r2SCAN+rVV10 gives a Fm-3m LaTe(100)/Pmc21 AlInN2(010) [wurtzite (10-10)] stack (remark: this method failed a lab check: work of separation) a work of separation W_sep of 1.60 J/m^2.
r2SCAN+rVV10 gives an I4/mmm Ba2PbO4(001)/P42/mnm TiO2(100) stack, fit 2 a work of separation W_sep of 0.422 J/m^2, a smallest cross-interface atomic separation of 2.97 Å and an interfacial dipole shift of -1.35 eV.
r2SCAN+rVV10 predicts that a F-43m GaP(100)/P4/nmm SrTiN2(001) stack has a work of separation W_sep of 1.39 J/m^2, a smallest cross-interface atomic separation of 1.95 Å and an interfacial dipole shift of 2.71 eV.
r2SCAN+rVV10 gives Fm-3m Au(111) on R-3m AgScO2(0001), fit 2 (remark: this method failed a lab check: work of separation) a work of separation W_sep of 1.64 J/m^2.
r2SCAN+rVV10 predicts that a C2/m NbAs2(001)/F-43m NiMnSb(110) stack has a work of separation W_sep of 2.37 J/m^2, a smallest cross-interface atomic separation of 2.47 Å and a Φ(film) − Φ(substrate) of -0.509 eV.
r2SCAN+rVV10 gives a Fd-3m C(100)/F-43m GaAs(100) stack a work of separation W_sep of 2.93 J/m^2 and a smallest cross-interface atomic separation of 2.01 Å.
r2SCAN+rVV10 predicts that an I4/mmm In(001)/Pm-3m NbIr3(110) stack, fit 4 has a work of separation W_sep of 3.63 J/m^2, a smallest cross-interface atomic separation of 2.66 Å and a Φ(film) − Φ(substrate) of -0.590 eV.
r2SCAN+rVV10 gives a P63/mcm Ti5Si3(10-10)/P2/c Lu2WO6(001) stack (remark: this method failed a lab check: work of separation) a work of separation W_sep of 3.80 J/m^2.
r2SCAN+rVV10 predicts that the Pb(001)–N-terminated Ta2N(−12−11) interface has a work of separation W_sep of 1.50 J/m^2, a work of adhesion (limited to the metal's work of cohesion) of 0.933 J/m^2, a Young's contact angle of 0 deg and an interfacial spacing d of 1.68 Å.
r2SCAN+rVV10 predicts that a P4/mmm NbIr(100)/Pnnm PtO2(100) stack (remark: this method failed a lab check: work of separation) has a work of separation W_sep of 5.43 J/m^2.
r2SCAN+rVV10 predicts that R-3m PdCoO2(0001) on Pm-3m SrHg(111) has a work of separation W_sep of 3.55 J/m^2, a smallest cross-interface atomic separation of 2.31 Å and a Φ(film) − Φ(substrate) of 5.35 eV.
r2SCAN+rVV10 predicts that a Cmce P(010)/P63/mmc MoSe2(0001) stack has a work of separation W_sep of 0.376 J/m^2, a smallest cross-interface atomic separation of 3.47 Å and an interfacial dipole shift of 0.0826 eV.